Computed values

Within HSEsol, ordered Hg$_{0.25}$Mg$_{0.125}$Cd$_{0.625}$Te (#6) (remark: doubtful: it includes the strain energy of another functional's geometry) is found to have an energy of mixing ΔE$_{mix}$ (reference states: HgCd$_{3}$Te$_{4}$ and HgMg$_{3}$Te$_{4}$, both in space group R3m) of 0.244 meV per atom.